DFT results

We ran HSE on the (110) surface of Fr2Se (Fm-3m) (11.9 Å film) and found that its computed band gap is 1.90 eV.
When K2TlVSe4 (I-42m) is calculated with PET-OMat-S (machine-learned potential), the volume is 32.0 Å³ per atom.
When intermetallic CuAu3Ag2Zn8 (Pm, #6) is calculated with PET-OMat-S (machine-learned potential) (remark: doubtful), the energy of mixing from Au2AgZn4 and Cu2AgZn4 in the R-3m structure is 5.122 meV/atom.
When N_P (next to 4 In) in ordered In0.875Al0.125P0.25As0.75 (Pmm2, #25) (1/4 substitution) is calculated with HSE (remark: doubtful: it includes the strain energy of another functional's geometry), the substitution energy is 1.54 eV.